* La6AgAu (I4/mmm): r2SCAN electronic density of states N(EF) with SO coupling 0.92 per eV per atom
* NbCoAl2 (P4/mmm): r2SCAN R(450 nm) 48 %, R(550 nm) 49 %, R(633 nm) 49 %, R(650 nm) 49 %
* tetragonal Pt₁₄FeV (P4/mmm): r2SCAN atomic volume 15 Å³/atom
* rhombohedral HfInS₂ (R3̄m): r2SCAN main component Vzz of the EFG tensor at In 11.1 ×10²¹ V/m², In-site field-gradient asymmetry parameter 0.00, In quadrupolar coupling magnitude 207 MHz, highest nuclear quadrupole resonance frequency of indium 34.5 MHz, main component Vzz of the EFG tensor at Hf -5.78 ×10²¹ V/m², Hf-site field-gradient asymmetry parameter 0.00
* Y2B4C (Immm): r2SCAN K0 165 GPa
* ZrTiCo4 (F-43m): r2SCAN + spin-orbit coupling mL(Zr) with spins along the a direction -0.014 μB, mL(Ti) with spins along the a direction -0.030 μB, mL(Co) with spins along the a direction 0.074 μB
* monoclinic Cs₂TeSe₄ (C2/m): r2SCAN+rVV10 single-crystal elastic constant C11 32.4 GPa, single-crystal elastic constant C12 18.3 GPa, single-crystal elastic constant C13 11.7 GPa, single-crystal elastic constant C22 30.7 GPa, single-crystal elastic constant C23 12.5 GPa, single-crystal elastic constant C33 31.4 GPa
* monoclinic MoK₂Cl₆ (C2/m): r2SCAN+U+rVV10 K 3p orbital occupancy per atom 6.0, potassium 3p band centre (filled states only, valence band top at zero) -12.00 eV, Mo 4d orbital occupancy per atom 4.4, Cl 3p orbital occupancy per atom 5.5, chlorine 3p band centre (filled states only, valence band top at zero) -2.08 eV